Relaxed structures from a DFT study of interstitial V at the 90° Shockley partial in Si (Fd-3m)

They can include metastable forms and reference structures, such as a clean host or a free molecule. Learned potentials proposed many of the starting structures, and made any amorphous part.

The defect in the dipole's cell (Si576V, charge +1, net moment 4 μB), relaxed in r2SCAN:
577
Lattice="18.8602 -18.9094 0.0129 21.0645 18.9094 -0.0214 0 0 15.3992" pbc="T T T"
Si 19.641 -16.15 0.018
Si 21.829 -15.348 0.019
Si 15.073 -12.994 0.012
Si 21.738 -12.991 0.014
Si 17.295 -12.201 0.016
Si 23.923 -12.162 0.013
Si 10.551 -9.854 0.014
Si 17.262 -9.837 0.012
Si 23.899 -9.82 0.009
Si 19.488 -9.054 0.012
Si 19.517 -6.694 0.012
Si 26.128 -6.701 0.002
Si 8.26 -5.882 0.009
Si 15.072 -5.896 0.006
Si 21.746 -5.907 0.01
Si 28.341 -5.942 0.023
Si 21.842 -3.55 0.01
Si 28.388 -3.598 0.032
Si 15.168 -3.53 0.005
Si 3.681 -2.756 0.019
Si 17.443 -2.757 0.006
Si 24.081 -2.776 0.004
Si 17.737 -0.407 0.015
Si 1.084 0.397 0.03
Si 19.975 0.399 -0.003
Si 20.257 2.748 0.007
Si 34.025 2.706 0.01
Si 7.339 2.79 0.002
Si 13.743 2.894 0.018
Si 22.506 3.547 0.007
Si 15.953 3.604 0.008
Si 36.233 3.552 0
Si 16.015 5.939 0.01
Si 22.613 5.905 0.004
Si 29.358 5.898 0.014
Si 18.225 6.71 0.004
Si 24.857 6.681 0.006
Si 31.624 6.654 -0.003
Si 24.891 9.048 0.002
Si 11.643 9.061 -0.009
Si 18.248 9.056 0.005
Si 13.849 9.821 0.025
Si 20.455 9.849 -0.001
Si 27.126 9.833 0.012
Si 20.423 12.204 -0.003
Si 27.103 12.208 0
Si 16.024 12.933 -0.008
Si 22.631 12.995 -0.005
Si 22.538 15.354 -0.007
Si 18.11 16.13 -0.009
Si 30.605 -2.891 0.148
Si 3.349 -0.398 0.081
Si 7.63 0.428 0.072
Si 29.34 3.523 0.059
Si 13.829 12.154 0.057
Si 13.349 0.612 0.264
Si 31.158 -0.669 0.673
Si 11.135 0.616 1.255
Si 33.362 -0.596 1.672
Si 11.72 -3.424 1.806
Si 10.578 2.867 1.761
Si 16.326 -16.145 1.941
Si 18.527 -15.344 1.944
Si 18.424 -12.988 1.938
Si 25.024 -12.96 1.924
Si 13.903 -12.251 1.937
Si 20.631 -12.198 1.937
Si 13.895 -9.859 1.929
Si 20.598 -9.842 1.934
Si 27.187 -9.82 1.908
Si 16.135 -9.061 1.939
Si 29.405 -9.098 1.928
Si 9.431 -9.038 1.943
Si 22.806 -9.044 1.936
Si 29.402 -6.778 1.936
Si 16.167 -6.686 1.942
Si 22.833 -6.694 1.934
Si 9.436 -6.634 1.93
Si 18.415 -5.908 1.939
Si 25.05 -5.915 1.928
Si 11.688 -5.823 1.869
Si 25.138 -3.564 1.933
Si 4.835 -3.533 1.949
Si 18.516 -3.545 1.942
Si 33.751 -2.894 1.929
Si 20.768 -2.754 1.934
Si 14.058 -2.701 1.909
Si 21.033 -0.402 1.92
Si 27.615 -0.443 1.894
Si 23.301 0.397 1.887
Si 37.717 0.405 1.919
Si 23.611 2.744 1.923
Si 4.075 2.761 1.934
Si 16.966 2.754 1.938
Si 32.752 3.393 1.921
Si 19.191 3.547 1.935
Si 25.904 3.495 1.94
Si 6.227 3.608 1.906
Si 12.711 3.729 1.922
Si 32.726 5.807 1.92
Si 19.295 5.901 1.93
Si 25.983 5.873 1.921
Si 12.734 6.036 1.932
Si 14.949 6.737 1.935
Si 21.519 6.699 1.929
Si 8.342 6.766 1.863
Si 28.265 9.04 1.937
Si 14.954 9.064 1.946
Si 21.554 9.058 1.927
Si 17.153 9.844 1.931
Si 23.779 9.847 1.925
Si 17.12 12.186 1.93
Si 23.756 12.212 1.923
Si 19.311 12.986 1.923
Si 25.979 13.01 1.926
Si 19.215 15.336 1.916
Si 21.399 16.143 1.916
Si 21.087 18.502 1.928
Si 31.596 -6.019 2.022
Si 27.357 -2.797 1.952
Si 7.058 -2.705 1.956
Si 14.529 -0.373 2.011
Si 4.479 0.414 2.001
Si 16.747 0.401 1.963
Si 30.413 2.63 2.014
Si 28.241 6.64 1.968
Si 31.58 -3.694 2.094
Si 6.792 -0.339 2.107
Si 29.86 0.297 2.37
Si 11.234 -0.342 3.463
Si 34.261 0.343 3.692
Si 9.468 3.682 3.696
Si 26.089 -9.073 3.841
Si 12.777 -9.031 3.846
Si 12.793 -6.631 3.825
Si 10.66 -2.648 3.754
Si 24.301 -0.41 3.829
Si 36.573 -0.418 3.785
Si 1.105 0.405 3.849
Si 26.521 0.37 3.786
Si 33.989 2.707 3.831
Si 13.684 2.782 3.829
Si 36.214 3.535 3.835
Si 22.625 5.906 3.848
Si 9.449 6.007 3.765
Si 24.872 6.686 3.846
Si 24.909 9.062 3.845
Si 20.415 12.193 3.848
Si 27.146 12.256 3.846
Si 22.621 12.985 3.846
Si 22.521 15.341 3.841
Si 18.111 16.144 3.838
Si 19.647 -16.146 3.87
Si 21.833 -15.342 3.871
Si 15.067 -13.009 3.858
Si 21.734 -12.992 3.863
Si 17.29 -12.213 3.861
Si 23.926 -12.196 3.858
Si 10.548 -9.87 3.862
Si 23.889 -9.853 3.857
Si 17.263 -9.848 3.859
Si 19.489 -9.061 3.859
Si 19.521 -6.702 3.858
Si 26.091 -6.746 3.853
Si 28.306 -6.042 3.855
Si 15.055 -5.871 3.865
Si 21.746 -5.907 3.858
Si 8.323 -5.802 3.864
Si 28.326 -3.734 3.868
Si 21.848 -3.552 3.855
Si 34.82 -3.611 3.881
Si 15.127 -3.493 3.871
Si 8.311 -3.387 3.854
Si 3.656 -2.766 3.864
Si 24.075 -2.763 3.852
Si 17.421 -2.744 3.869
Si 3.336 -0.405 3.871
Si 17.719 -0.395 3.925
Si 13.431 0.425 3.903
Si 19.989 0.397 3.879
Si 20.268 2.748 3.857
Si 26.988 2.694 3.886
Si 7.294 2.892 3.857
Si 22.518 3.544 3.85
Si 15.901 3.552 3.858
Si 29.362 5.81 3.904
Si 15.992 5.903 3.859
Si 31.61 6.634 3.852
Si 18.207 6.687 3.854
Si 11.641 6.771 3.853
Si 18.237 9.036 3.851
Si 11.638 9.091 3.86
Si 13.856 9.812 3.878
Si 20.445 9.838 3.852
Si 27.148 9.864 3.855
Si 13.844 12.134 3.911
Si 16.02 12.955 3.862
Si 30.462 -2.878 4.024
Si 29.325 3.402 3.965
Si 7.703 0.602 4.124
Si 29.888 -0.641 4.58
Si 9.907 0.607 5.124
Si 27.677 -0.623 5.547
Si 10.445 2.851 5.629
Si 11.711 -3.434 5.739
Si 33.42 -0.436 5.718
Si 37.697 0.396 5.708
Si 8.356 6.746 5.715
Si 21.103 18.509 5.744
Si 16.3 -16.155 5.787
Si 18.508 -15.356 5.792
Si 18.413 -12.998 5.79
Si 25.022 -12.945 5.797
Si 13.942 -12.205 5.783
Si 20.622 -12.209 5.789
Si 20.586 -9.854 5.787
Si 13.916 -9.83 5.77
Si 27.193 -9.83 5.762
Si 22.794 -9.063 5.781
Si 29.398 -9.067 5.795
Si 9.43 -9.047 5.787
Si 16.152 -9.048 5.782
Si 16.181 -6.681 5.779
Si 22.814 -6.717 5.784
Si 29.396 -6.744 5.803
Si 9.435 -6.645 5.785
Si 31.601 -6.007 5.841
Si 18.426 -5.906 5.782
Si 25.025 -5.949 5.779
Si 11.682 -5.831 5.763
Si 25.083 -3.615 5.783
Si 4.819 -3.55 5.78
Si 18.533 -3.548 5.781
Si 27.291 -2.906 5.775
Si 20.783 -2.753 5.782
Si 33.706 -2.797 5.784
Si 7.028 -2.708 5.771
Si 14.019 -2.696 5.819
Si 21.065 -0.403 5.792
Si 4.317 0.408 5.824
Si 16.59 0.406 5.849
Si 23.304 0.403 5.775
Si 16.953 2.748 5.786
Si 4.078 2.772 5.784
Si 23.598 2.752 5.781
Si 19.187 3.539 5.779
Si 25.871 3.529 5.784
Si 32.859 3.51 5.786
Si 6.235 3.629 5.801
Si 12.658 3.583 5.756
Si 12.702 5.928 5.764
Si 19.294 5.897 5.777
Si 25.973 5.894 5.777
Si 32.785 5.883 5.774
Si 14.915 6.692 5.784
Si 21.52 6.689 5.774
Si 28.231 6.659 5.799
Si 14.938 9.03 5.798
Si 21.554 9.05 5.773
Si 28.26 9.047 5.781
Si 17.144 9.815 5.776
Si 23.779 9.835 5.771
Si 17.122 12.157 5.772
Si 23.751 12.2 5.768
Si 19.306 12.986 5.771
Si 25.971 12.995 5.769
Si 19.218 15.343 5.766
Si 21.405 16.146 5.766
Si 31.582 -3.684 5.894
Si 6.526 -0.374 5.885
Si 14.266 -0.334 5.949
Si 30.638 2.676 5.882
Si 31.241 0.373 6.177
Si 9.814 -0.373 7.31
Si 10.409 -2.681 7.596
Si 24.445 -0.412 7.646
Si 26.761 0.337 7.553
Si 34.517 0.37 7.609
Si 9.464 3.675 7.588
Si 9.44 5.998 7.643
Si 19.638 -16.15 7.719
Si 21.827 -15.348 7.72
Si 15.072 -12.996 7.714
Si 21.737 -12.991 7.714
Si 17.293 -12.202 7.716
Si 23.922 -12.163 7.713
Si 10.55 -9.862 7.714
Si 17.263 -9.837 7.713
Si 23.898 -9.821 7.71
Si 12.786 -9.051 7.697
Si 19.488 -9.053 7.712
Si 26.105 -9.041 7.687
Si 12.816 -6.666 7.675
Si 19.519 -6.692 7.713
Si 26.126 -6.701 7.703
Si 8.26 -5.883 7.708
Si 15.072 -5.896 7.706
Si 21.747 -5.903 7.71
Si 28.339 -5.936 7.725
Si 28.384 -3.592 7.734
Si 34.813 -3.638 7.682
Si 8.185 -3.509 7.698
Si 15.17 -3.53 7.705
Si 21.851 -3.544 7.712
Si 3.68 -2.756 7.719
Si 17.445 -2.757 7.707
Si 24.085 -2.754 7.705
Si 17.743 -0.407 7.715
Si 36.726 -0.413 7.665
Si 1.079 0.397 7.732
Si 19.984 0.397 7.699
Si 20.259 2.747 7.707
Si 27.022 2.696 7.668
Si 34.017 2.705 7.713
Si 7.339 2.79 7.702
Si 13.743 2.894 7.717
Si 29.33 3.437 7.734
Si 22.507 3.544 7.705
Si 36.225 3.549 7.704
Si 15.953 3.604 7.708
Si 29.362 5.833 7.714
Si 16.015 5.938 7.709
Si 22.616 5.903 7.703
Si 31.61 6.646 7.696
Si 11.644 6.74 7.684
Si 18.225 6.71 7.703
Si 24.859 6.68 7.703
Si 24.892 9.047 7.7
Si 11.641 9.063 7.693
Si 18.248 9.056 7.704
Si 13.849 9.818 7.722
Si 20.455 9.849 7.698
Si 27.128 9.828 7.707
Si 20.423 12.204 7.696
Si 27.104 12.205 7.697
Si 16.022 12.937 7.688
Si 22.631 12.995 7.694
Si 22.537 15.354 7.692
Si 18.107 16.133 7.688
Si 3.346 -0.398 7.782
Si 7.63 0.428 7.772
Si 13.83 12.149 7.752
Si 30.597 -2.861 7.851
Si 13.349 0.612 7.964
Si 31.143 -0.619 8.348
Si 11.135 0.616 8.955
Si 33.338 -0.613 9.366
Si 11.72 -3.424 9.505
Si 10.578 2.867 9.46
Si 16.32 -16.147 9.643
Si 18.522 -15.345 9.645
Si 18.422 -12.989 9.639
Si 25.024 -12.96 9.624
Si 13.898 -12.254 9.636
Si 20.63 -12.198 9.638
Si 13.894 -9.861 9.629
Si 20.598 -9.842 9.634
Si 27.186 -9.82 9.609
Si 16.134 -9.062 9.639
Si 29.402 -9.095 9.629
Si 9.431 -9.039 9.64
Si 22.806 -9.043 9.636
Si 29.398 -6.774 9.637
Si 16.168 -6.686 9.642
Si 22.835 -6.692 9.634
Si 9.436 -6.634 9.629
Si 18.416 -5.907 9.639
Si 25.05 -5.91 9.628
Si 11.688 -5.823 9.568
Si 25.141 -3.558 9.63
Si 4.834 -3.534 9.647
Si 18.52 -3.544 9.643
Si 33.754 -2.902 9.625
Si 20.772 -2.751 9.634
Si 14.058 -2.701 9.608
Si 21.052 -0.4 9.62
Si 27.607 -0.428 9.591
Si 23.326 0.391 9.575
Si 37.704 0.402 9.618
Si 23.617 2.741 9.618
Si 4.075 2.761 9.634
Si 16.967 2.755 9.637
Si 32.734 3.388 9.628
Si 19.193 3.547 9.633
Si 25.906 3.499 9.609
Si 6.226 3.608 9.605
Si 12.711 3.729 9.622
Si 32.722 5.803 9.617
Si 19.296 5.901 9.629
Si 25.986 5.874 9.617
Si 12.734 6.036 9.631
Si 28.246 6.637 9.648
Si 14.949 6.736 9.634
Si 21.52 6.698 9.626
Si 8.341 6.766 9.563
Si 28.266 9.035 9.632
Si 14.954 9.063 9.644
Si 21.555 9.058 9.625
Si 17.153 9.844 9.628
Si 23.779 9.846 9.624
Si 17.119 12.187 9.625
Si 23.756 12.211 9.622
Si 19.31 12.987 9.622
Si 25.979 13.009 9.622
Si 19.213 15.337 9.613
Si 21.398 16.143 9.615
Si 21.078 18.501 9.629
Si 31.596 -6.028 9.714
Si 27.357 -2.784 9.659
Si 7.057 -2.705 9.655
Si 14.53 -0.373 9.71
Si 4.478 0.414 9.701
Si 16.748 0.401 9.661
Si 30.385 2.654 9.717
Si 31.586 -3.707 9.771
Si 6.791 -0.339 9.807
Si 29.805 0.35 9.977
Si 11.234 -0.341 11.162
Si 34.242 0.331 11.386
Si 9.468 3.682 11.395
Si 26.09 -9.068 11.541
Si 12.777 -9.03 11.545
Si 12.793 -6.63 11.524
Si 10.66 -2.648 11.453
Si 24.315 -0.405 11.533
Si 36.562 -0.422 11.491
Si 1.103 0.405 11.546
Si 26.537 0.38 11.499
Si 33.977 2.696 11.53
Si 13.685 2.782 11.528
Si 22.52 3.543 11.543
Si 36.204 3.529 11.538
Si 22.626 5.907 11.547
Si 9.449 6.006 11.464
Si 31.608 6.637 11.549
Si 24.872 6.686 11.54
Si 24.909 9.062 11.544
Si 27.147 9.866 11.548
Si 20.414 12.193 11.547
Si 27.146 12.257 11.543
Si 22.621 12.985 11.545
Si 22.52 15.341 11.54
Si 18.112 16.143 11.538
Si 19.648 -16.146 11.568
Si 21.833 -15.341 11.57
Si 15.063 -13.014 11.557
Si 21.735 -12.991 11.562
Si 17.287 -12.215 11.561
Si 23.927 -12.193 11.558
Si 10.548 -9.868 11.56
Si 17.263 -9.85 11.559
Si 23.891 -9.85 11.557
Si 19.489 -9.061 11.559
Si 19.523 -6.701 11.558
Si 26.095 -6.739 11.552
Si 28.307 -6.029 11.559
Si 15.055 -5.87 11.564
Si 21.748 -5.904 11.558
Si 8.323 -5.801 11.562
Si 28.332 -3.716 11.571
Si 34.824 -3.62 11.574
Si 15.127 -3.493 11.57
Si 21.853 -3.549 11.555
Si 8.311 -3.386 11.553
Si 3.655 -2.766 11.563
Si 24.082 -2.757 11.552
Si 17.421 -2.743 11.567
Si 3.335 -0.406 11.57
Si 17.721 -0.394 11.623
Si 13.431 0.425 11.601
Si 19.992 0.397 11.572
Si 20.27 2.748 11.556
Si 26.982 2.708 11.563
Si 7.294 2.892 11.557
Si 15.901 3.553 11.558
Si 29.354 5.835 11.601
Si 15.992 5.905 11.559
Si 18.207 6.688 11.552
Si 11.642 6.771 11.552
Si 18.237 9.038 11.55
Si 11.638 9.09 11.559
Si 13.857 9.809 11.577
Si 20.445 9.838 11.55
Si 13.845 12.13 11.605
Si 16.022 12.948 11.56
Si 30.483 -2.89 11.7
Si 29.305 3.439 11.653
Si 7.703 0.602 11.823
Si 29.958 -0.63 12.153
Si 9.907 0.607 12.824
Si 27.769 -0.559 13.251
Si 10.445 2.851 13.328
Si 11.71 -3.433 13.439
Si 33.451 -0.458 13.442
Si 37.699 0.395 13.405
Si 8.356 6.746 13.415
Si 21.105 18.508 13.443
Si 16.303 -16.156 13.483
Si 18.511 -15.355 13.491
Si 18.415 -12.996 13.489
Si 25.023 -12.945 13.496
Si 13.936 -12.214 13.481
Si 20.624 -12.205 13.488
Si 13.911 -9.835 13.468
Si 20.591 -9.849 13.486
Si 27.194 -9.83 13.46
Si 16.149 -9.052 13.481
Si 22.8 -9.055 13.481
Si 29.4 -9.068 13.494
Si 9.43 -9.043 13.485
Si 16.179 -6.683 13.478
Si 22.825 -6.706 13.483
Si 29.398 -6.746 13.5
Si 9.434 -6.642 13.484
Si 31.605 -6.012 13.538
Si 18.424 -5.908 13.481
Si 25.038 -5.931 13.478
Si 11.682 -5.83 13.462
Si 4.819 -3.55 13.479
Si 25.112 -3.589 13.479
Si 18.53 -3.549 13.48
Si 27.324 -2.854 13.485
Si 20.78 -2.754 13.479
Si 33.718 -2.818 13.486
Si 7.028 -2.708 13.47
Si 14.018 -2.695 13.518
Si 21.057 -0.404 13.491
Si 4.318 0.408 13.521
Si 16.588 0.407 13.546
Si 23.294 0.409 13.462
Si 16.953 2.749 13.485
Si 4.079 2.772 13.482
Si 23.595 2.757 13.481
Si 19.187 3.54 13.477
Si 25.869 3.531 13.464
Si 32.844 3.489 13.492
Si 6.236 3.629 13.501
Si 12.658 3.583 13.455
Si 12.702 5.928 13.463
Si 19.293 5.899 13.477
Si 25.967 5.899 13.479
Si 32.775 5.871 13.469
Si 14.915 6.693 13.485
Si 21.52 6.69 13.472
Si 28.218 6.68 13.488
Si 14.937 9.032 13.499
Si 21.554 9.05 13.473
Si 28.255 9.064 13.481
Si 17.144 9.814 13.477
Si 23.779 9.835 13.471
Si 17.123 12.155 13.473
Si 23.751 12.2 13.467
Si 19.307 12.985 13.471
Si 25.971 12.995 13.468
Si 19.218 15.342 13.466
Si 21.405 16.146 13.466
Si 31.588 -3.69 13.582
Si 6.527 -0.374 13.583
Si 14.265 -0.334 13.647
Si 30.589 2.679 13.56
Si 31.253 0.355 13.803
Si 9.814 -0.373 15.009
Si 10.409 -2.681 15.296
Si 26.675 0.33 15.271
Si 34.536 0.378 15.316
V 29.182 0.98 15.297
Si 9.464 3.675 15.288
Si 9.441 5.997 15.342
Si 12.788 -9.05 15.396
Si 26.106 -9.041 15.386
Si 12.815 -6.664 15.373
Si 34.816 -3.642 15.391
Si 8.186 -3.508 15.398
Si 24.381 -0.43 15.352
Si 36.74 -0.415 15.368
Si 26.992 2.719 15.376
Si 11.645 6.739 15.383
